r2SCAN gives a substitutional As impurity at the Sb site in Sc4CuC2Sb [No. 187] (1 of 4 replaced) a ΔE_sub of -0.28 eV. PBEsol gives a substitutional Ba impurity at the Rb site in RbBS3 [No. 14] (1 of 8 replaced) a ΔE_sub of -0.75 eV. HSE06 predicts that a substitutional Nb impurity at the Ta site in TiTaMo2 [No. 123] (1 of 8 replaced) has a ΔE_sub of 0.06 eV. PET-OMat-S (machine-learned potential) gives a substitutional Al impurity at the Si site (site 2 of 4) in ordered Ge0.6Si0.4 [No. 44] (1 of 20 replaced) a ΔE_sub of 0.19 eV. HSE06 predicts that a substitutional As impurity at the Te site in ordered Cs0.5Rb0.5Te0.5Se0.5 [No. 156] (1 of 9 replaced) has a ΔE_sub of 1.57 eV. r2SCAN+rVV10 predicts that Pb substituting for Sc in Y2Sc2GaN5 [R-3m] (1 in 6) has a ΔE_sub of 7.03 eV. r2SCAN predicts that a substitutional vanadium impurity at the Ti site (next to 8 Ir) in Ti5MnIr6 [No. 71] (1 of 10 replaced) (remark: doubtful) has a ΔE_sub of 0.98 eV. r2SCAN-L gives Ni substituting for Co in ScCo2ZnGe2 [P-3m1] (1 in 12) (remark: doubtful: it includes the strain energy of another functional's geometry) a ΔE_sub of -0.25 eV. r2SCAN gives a substitutional Ni impurity at the Al site in tialite (aluminum titanate) (1 of 12 replaced) a ΔE_sub of 6.46 eV. HSE06 predicts that Ga substituting for Cr in Cr3Ge [Pm-3n] (1 in 24) has a ΔE_sub of 0.45 eV. PET-OMat-S (machine-learned potential) predicts that a substitutional Lu impurity at the Cd site in stannite-type Cu2CdGeTe4 (1 of 4 replaced) has a ΔE_sub of -1.07 eV. HSE06 predicts that a substitutional In impurity at the Sn site (site 3 of 3) in Pb5Sn3S4Se4 [No. 25] (1 of 6 replaced) (remark: doubtful: it includes the strain energy of another functional's geometry) has a ΔE_sub of 0.14 eV. SCAN+rVV10 gives a substitutional Ca impurity at the Lu site in LuO2 [No. 12] (1 of 8 replaced) (remark: doubtful: it includes the strain energy of another functional's geometry) a ΔE_sub of 3.74 eV. LDA gives In substituting for Mg in Mg2MnO3 [C2/m] (1 in 8) (remark: doubtful: it includes the strain energy of another functional's geometry) a ΔE_sub of 4.75 eV. mBEEF gives a substitutional Pb impurity at the Sn site in Pd2AuSnSb [No. 156] (1 of 6 replaced) (remark: doubtful: it includes the strain energy of another functional's geometry) a ΔE_sub of 0.63 eV. r2SCAN+D3(BJ)-ATM gives a substitutional Ge impurity at the S site in černýite (copper cadmium tin sulfide) (1 of 16 replaced) a ΔE_sub of 2.71 eV. N12 predicts that a substitutional In impurity at the Ge site in ZrCuGe [No. 139] (1 of 10 replaced) (remark: doubtful: it includes the strain energy of another functional's geometry) has a ΔE_sub of 1.94 eV. r2SCAN predicts that a substitutional Al impurity at the Sn site (6-fold site) in Ni3Sn2 [No. 12] (1 of 12 replaced) has a ΔE_sub of -0.63 eV. MS-PBEl gives a substitutional C impurity at the N site (site 1 of 4) in ordered Sc0.5Al0.5N [No. 12] (1 of 16 replaced) a ΔE_sub of 3.89 eV. optB88-vdW gives a substitutional Pb impurity at the Tl site in PdTl2F6 [No. 164] (1 of 6 replaced) (remark: doubtful: it includes the strain energy of another functional's geometry) a ΔE_sub of -0.94 eV. r2SCAN predicts that a substitutional Ga impurity at the B site (6-fold site) in Ru2B3 [No. 194] (1 of 24 replaced) has a ΔE_sub of 2.07 eV. r2SCAN+SOC predicts that a substitutional Y impurity at the La site in LaRh2PtB [No. 10] (1 of 6 replaced) (remark: doubtful: it includes the strain energy of another functional's geometry) has a ΔE_sub of -0.51 eV. r2SCAN+SOC gives V substituting for Ti (5-fold site) in Ti5P3 [P63/mcm] (1 in 20) (remark: doubtful: it includes the strain energy of another functional's geometry) a ΔE_sub of 0.81 eV. HSE06 gives a substitutional Zr impurity at the Ta site (site 1 of 2) in TaWMoP3 [No. 187] (1 of 6 replaced) a ΔE_sub of -0.65 eV. PBEsol gives a substitutional Ba impurity at the Y site (15-fold site) in Mn5Si3-type Y5Si3 (1 of 20 replaced) a ΔE_sub of 1.66 eV. PBEsol gives a substitutional Ta impurity at the Mo site in W3MoCrN5 [No. 156] (1 of 4 replaced) a ΔE_sub of -1.55 eV. SevenNet-0 (machine-learned potential) gives a substitutional Al impurity at the vanadium site in 1T-vanadium diselenide (1 of 9 replaced) (remark: doubtful: it includes the strain energy of another functional's geometry) a ΔE_sub of -0.07 eV. PBEsol gives a substitutional I impurity at the Po site in La2PoH4 [No. 166] (1 of 4 replaced) a ΔE_sub of -0.13 eV. LDA predicts that a substitutional Sn impurity at the Te site in Ga2Se2Te [No. 109] (1 of 8 replaced) (remark: doubtful: it includes the strain energy of another functional's geometry) has a ΔE_sub of 1.57 eV. MACE-MPA-0 (machine-learned potential) gives a substitutional Ni impurity at the Al site in cubic aluminum nitride [No. 216] (1 of 27 replaced) a ΔE_sub of 5.22 eV. r2SCAN+rVV10 gives a substitutional Pt impurity at the Pd site (site 4 of 4) in YTi2Pd9 [No. 123] (1 of 18 replaced) a ΔE_sub of -0.38 eV. r2SCAN+rVV10 gives a substitutional Ge impurity at the As site (site 1 of 2) in In4NAs3 [No. 38] (1 of 12 replaced) (remark: doubtful: it includes the strain energy of another functional's geometry) a ΔE_sub of 1.34 eV.